Compound  Symmetry  Functional  Volumetric mass density [g/cm3]  Energy above the lowest-energy combination of other phases [meV atom⁻¹]  Cohesive energy [eV/atom]
Y2TaO5  C2/m, no. 12  r2SCAN meta-GGA  6.70  74  7.33